Computed values

1. cubic BN, Si_B-V_B pair, charge +1, spin 3/2, about Cs symmetry: HSE net unpaired spin on all boron atoms combined -0.04 electrons, net unpaired spin on all nitrogen atoms combined 3.04 electrons, net unpaired spin on all silicon atoms combined 0.00 electrons